* tantalum dioxide fluoride (TaO2F) (space group P4/mmm): r²SCAN+rVV10 E_form -3.1 eV atom⁻¹
* Fe3 O3 Se2 Sr2 (space group Pbam): r²SCAN D_calc 5.76 g/cm3, formation energy with respect to competing phases 101 meV/atom, E_coh 4.83 eV atom⁻¹
* manganese distannide (MnSn2) (space group I4/mcm): r²SCAN net magnetic moment μ 0.0 Bohr magnetons per atom
* Ce2 Cl3 N1 (space group Ibam): r²SCAN (remark: the magnetic order is undecided) net magnetic moment μ 0.0 Bohr magnetons per atom
* Cl5 O1 P1 (space group Cm): PBE+D3 net magnetic moment μ 0.0 Bohr magnetons per atom
* Ba1 Bi1 F5 (space group R3m): PBE0 E_form -3.1 eV atom⁻¹
* Ruddlesden–Popper SrGd2Fe2O7 (space group P4_2/mnm): HSE06 maximum atomic magnetic moment μ_max 6.85 μB, saturation magnetic polarisation J_s 0.00 T, FM stabilisation energy against the most favourable competing order -124 meV per magnetic atom
* Na2 O6 Tc1 W1 (space group P-1): r²SCAN+U maximum atomic magnetic moment μ_max 1.49 μB, saturation magnetic polarisation J_s 0.00 T, FM stabilisation energy against the most favourable competing order -157 meV per magnetic atom
* lithium orthomolybdate (Li2MoO4) (space group I-42d): r²SCAN frequency of the most intense Raman mode above 50 cm⁻¹ 915 cm⁻¹, Raman efficiency of the most intense line above 50 cm⁻¹ 147.3 10⁻⁹ per cm and steradian, total Raman scattering efficiency above 50 cm⁻¹ (excluding LO modes) 395.7 10⁻⁹ per cm and steradian, area of the strongest Raman peak normalized to the total area above 50 cm⁻¹ (LO phonons omitted) 37 %, highest Γ-point phonon frequency without LO–TO splitting 915 cm⁻¹
* Ca1 F6 Mo1 (space group P-1): r²SCAN+U calculated E_g 1.9 eV
* Ga2 H1 La1 (space group P3m1): r²SCAN net magnetic moment μ 0.0 Bohr magnetons per atom
* Na1 Rb1 Te1 (space group P6_3/mmc): r²SCAN net magnetic moment μ 0.0 Bohr magnetons per atom
* Be1 Na4 P2 (space group R-3m): r²SCAN average volume per atom 23 Å³ per atom
* Cr3 P2 Si1 Ti3 (space group P-62m): r²SCAN D_calc 5.25 g/cm3, formation energy with respect to competing phases -1 meV/atom, E_coh 4.81 eV atom⁻¹, density of states at the Fermi energy 0.45 per eV per atom
* manganic fluoride (MnF3) (space group C2/c): r²SCAN+U+rVV10 E_form -2.8 eV atom⁻¹ [experiment: formation enthalpy = -1071.1 kJ/mol (298 K)]
* Co3 Cu1 Sn2 Zr2 (space group P-4m2): r²SCAN maximum atomic magnetic moment μ_max 1.43 μB, saturation magnetic polarisation J_s 0.28 T, unsigned degree of spin polarisation at E_F 46 %, FM stabilisation energy against the most favourable competing order 33 meV per magnetic atom
* CsRhMo2Te6 (space group P-1): r²SCAN+rVV10 E_form -0.5 eV atom⁻¹
* F25 Fe5 Mn1 Zr2 (space group Pmm2): r²SCAN D_calc 3.20 g/cm3, formation energy with respect to competing phases 68 meV/atom, E_coh 4.83 eV atom⁻¹, density of states at the Fermi energy 0.29 per eV per atom
* Cd3 Cs1 Li1 Te4 (space group Cm): r²SCAN net magnetic moment μ 0.0 Bohr magnetons per atom
* Hg3Te2Se (space group P3112): G0W0 from r²SCAN (with r²SCAN's spin-orbit coupling added) calculated lowest direct G₀W₀ quasiparticle gap including SOC 0.99 eV, lowest direct bandgap relative to the fundamental bandgap (one-shot GW with spin-orbit interaction) 0.06 eV
* H6 Li2 Mn1 O6 (space group P31c): r²SCAN+rVV10 E_form -1.5 eV atom⁻¹
* Ca6 O9 Y2 (space group P-31m): r²SCAN D_calc 3.78 g/cm3, formation energy with respect to competing phases 62 meV/atom, E_coh 6.07 eV atom⁻¹
* Bi2 Eu1 I1 O4 (space group P4/mmm): r²SCAN net magnetic moment μ 0.0 Bohr magnetons per atom
* Ca1 F6 Li1 Y1 (space group P-3): HSE06 calculated E_g 10.5 eV